Computed values

fcc palladium, (311) surface, 5.8 Å film by vdW-DF-C09 -> density of states N(E) averaged over approximately E$_{F}$ ± 0.2 eV 2.190 states/eV per atom
Pt$_{5}$Ni in Cmmm, no. 65 by PBEsol+SOC -> density of states N(E) averaged over approximately E$_{F}$ ± 0.2 eV 1.617 states/eV per atom, largest on-site spin moment 0.541 μB, maximum absolute m$_{orb}$ over all atomic sites 0.056 μB
Hf4C2SiGe in P-6m2, (11-20) surface, 8.1 Å film by rMS-RPBEl -> density of states N(E) averaged over approximately E$_{F}$ ± 0.2 eV 0.486 states/eV per atom
AuInSn$_{2}$ in R3m, no. 160, (11-20) surface, 8.7 Å film by rMS-RPBEl (remark: doubtful) -> density of states N(E) averaged over approximately E$_{F}$ ± 0.2 eV 0.396 states/eV per atom